{"compound": "hexagonal Hf₃Ta₂Ge₃", "space_group": "P6₃/mcm", "method": "r2SCAN", "formation enthalpy [eV per atom]": -0.7}
{"compound": "β-SnSe", "measured": "formation enthalpy = -94.5 kJ/mol, or -0.49 eV/atom (β, 298 K)", "method": "optB86b-vdW", "formation enthalpy [eV per atom]": -0.5}